1. orthorhombic ReAl6 in Cmcm: PBEsol + defect scattering theory (remark: not checked against measurements; this defect holds the excess only above a site fraction of about 3e-09 at 400 °C; only the initial slope, as a whole at.% may add far less) residual resistivity per at.% of excess Re (dilute limit, with Re on Al's site as the compensating defect, at the 8f Al site) 101 μΩ cm